First-principles data

DFT-r2SCAN run on AlC4Ti3 (Pm-3m, no. 221), Cu interstitial (Cu_i) finished: binding energy of one added Cu atom = -3.27 eV, volume that one added Cu atom takes up = 16.1 Å³, change of the cell's net moment with one Cu atom added = 0.00 μB